{"compound": "GaCr3C2", "space_group": "P6_3/mmc", "method": "PET-OMat-S (machine-learned potential)", "remark": "without LO-TO splitting", "highest-frequency Γ mode without LO–TO splitting [cm-1]": 674}
{"compound": "NiLaO2", "space_group": "R-3m", "system": "on the lattice of GdNiO2", "method": "DFT-PBEsol", "net magnetic moment μ [μ_B/atom]": 0.25}
{"compound": "GeSi7", "space_group": "Cm", "method": "GFN1-xTB (tight binding)", "hole effective mass mh* harmonically averaged over directions [m0]": 0.280}
{"compound": "titanium dichloride", "space_group": "Fmm2", "system": "+1% biaxial strain in the (010) plane", "method": "r2SCAN+rVV10", "theoretical bandgap [eV]": 0.86}
{"compound": "Ba7Sb3N2", "space_group": "I4/mmm", "method": "DFT-PBEsol", "density of electronic states g(E) within roughly 0.4 eV on either side of the Fermi level [states/eV per atom]": 0.555}
{"compound": "Co2CaO3", "space_group": "Cmmm", "method": "DFT-r2SCAN", "density of electronic states g(E) within roughly 0.2 eV on either side of the Fermi level [states/eV per atom]": 0.421, "spin polarization ratio near the Fermi energy [%]": -39.13, "maximum atom-resolved spin moment [Bohr magnetons]": 1.640}
{"compound": "RhLiK2F6", "space_group": "Fm-3m", "method": "DFT-PBEsol", "photon energy at which the absorption coefficient reaches 10 μm⁻¹ [eV]": 5.252, "optical reflectance for 589 nm light [%]": 7.418, "optical constant n at 589 nm": 1.748, "optical constant k at λ = 589 nm": 0.033, "optical constant n at 193 nm": 2.616, "optical constant k at λ = 193 nm": 0.467}
{"compound": "Sn6SSe3Te2", "space_group": "P3m1", "method": "DFT-r2SCAN", "remark": "doubtful: the gap is so narrow that the bands may be inverted", "hole effective mass mh* harmonically averaged over directions [m0]": 0.252}
{"compound": "UAsTe", "space_group": "I4/mmm", "method": "SevenNet-l3i5 (machine-learned potential)", "lowest ω_opt(Γ) (< 0 if imaginary) [cm-1]": 49.43}
{"compound": "Ta4ReS10", "space_group": "Cm", "system": "on the lattice of Ta4ReSe10", "method": "r2SCAN+rVV10", "mean nearest-neighbour distance [Å]": 2.468, "average distance from the S site to its 3 nearest neighbors [Å]": 2.485}
{"compound": "HfZrTi2Si8", "space_group": "Pm", "system": "+1.6% biaxial strain in the (100) plane", "method": "DFT-r2SCAN", "density of electronic states g(E) within roughly 0.4 eV on either side of the Fermi level [states/eV per atom]": 0.267, "strain-induced change in total energy [meV atom⁻¹]": 6.216, "average in-plane stress (tensile positive) [GPa]": 4.101}
{"compound": "FeSc2CaO6", "space_group": "R-3", "method": "MVS", "net magnetic moment μ [μ_B/atom]": 0.40}
{"compound": "Ni2Ir3Fe", "space_group": "Cmmm", "method": "DFT-r2SCAN", "volume [Å^3/atom]": 12.7}
{"compound": "PbSr4S5", "space_group": "I4/mmm", "method": "SevenNet-l3i5 (machine-learned potential)", "Hill shear modulus [GPa]": 26.44, "VRH-averaged elastic modulus E [GPa]": 67.30, "elastic stiffness coefficient c11 [GPa]": 83.36, "elastic stiffness coefficient c12 [GPa]": 42.64, "elastic stiffness coefficient c13 [GPa]": 22.57, "elastic stiffness coefficient c33 [GPa]": 102.4}
{"compound": "2H-niobium diselenide", "space_group": "P6_3/mmc", "system": "+3% uniaxial strain along [1-100]", "method": "rVV10", "density of electronic states g(E) within roughly 0.2 eV on either side of the Fermi level [states/eV per atom]": 1.025, "strain-induced change in total energy [meV atom⁻¹]": 6.798, "stress along the uniaxial loading direction (positive for tension) [GPa]": 3.289}
{"compound": "Mo3SnSSe7", "space_group": "P3m1", "method": "GFN1-xTB (tight binding)", "remark": "doubtful: it relaxed to a cell whose proportions differ from the given one's by over 8%; without LO-TO splitting", "highest-frequency Γ mode without LO–TO splitting [cm-1]": 351}